La₂Cr₂C₃ [C2/m]; DFT (r2SCAN); electronic density of states at the Fermi level N(E_F) 0.42 per eV per atom